| compound | symmetry | case | functional | result |
|---|---|---|---|---|
| SrMg$_{6}$Zn$_{4}$ | P-6m2 | - | HISS | electronic DOS in a window of about ±0.4 eV centered on the Fermi energy 0.324 states/eV per atom |
| TiCoSi | Pnma | +1% uniaxial strain along [100] | LAK | electronic DOS in a window of about ±0.4 eV centered on the Fermi energy 0.674 states/eV per atom |
| PdFe$_{8}$Pt$_{3}$ | P2/m | - | HSE06 | electronic DOS in a window of about ±0.4 eV centered on the Fermi energy 0.253 states/eV per atom; near-E$_{F}$ spin polarization -31.63 %; maximum spin magnetic moment on a single atom 3.483 Bohr magnetons |
| Ru5Al6 | Immm | - | optB88-vdW | electronic DOS in a window of about ±0.4 eV centered on the Fermi energy 0.722 states/eV per atom |
| C14 TiCr$_{2}$ | P6$_{3}$/mmc | - | vdW-DF3-opt1 | electronic DOS in a window of about ±0.4 eV centered on the Fermi energy 0.790 states/eV per atom |
| PtSe$_{2}$ | Pa-3 | - | rev-vdW-DF2 | electronic DOS in a window of about ±0.4 eV centered on the Fermi energy 0.615 states/eV per atom |
| HfTaMo$_{2}$O$_{8}$ | C2/m | - | r²SCAN | electronic DOS in a window of about ±0.4 eV centered on the Fermi energy 0.233 states/eV per atom; near-E$_{F}$ spin polarization 99.91 %; maximum spin magnetic moment on a single atom 2.126 Bohr magnetons |
| FeAu$_{3}$C$_{6}$N$_{6}$ | P-31m | - | PBEsol | electronic DOS in a window of about ±0.4 eV centered on the Fermi energy 0.465 states/eV per atom; near-E$_{F}$ spin polarization -14.40 %; maximum spin magnetic moment on a single atom 0.202 Bohr magnetons |